{"formula": "PrRu4P12", "sg": "Im-3", "lab value": "bulk modulus = 207 GPa (filled skutterudite)", "xc": "vdW-DF3-opt2", "K0 [GPa]": 168}
{"formula": "ScSI", "sg": "Pmmn, no. 59", "xc": "rVV10", "remark": "it relaxed far from the starting structure", "V/N [Å³ per atom]": 30}